Calculated properties

the second transition state in the aqueous cleavage of the Ge-Ge bond of Ge(GeH3)(OH)2-GeH3 (a cluster model of germanium) by HF, 4 further explicit waters, etchant at 1 mol/L, associative path; at this point: Ge-Ge breaks / ωB97M-V/SMD//B3LYP-D4 / Ge-Ge Wiberg bond order (bond to the leaving group): 0.12 / central Ge atomic charge (IAO): 1.35 e / IAO charge on the leaving Ge: -0.35 e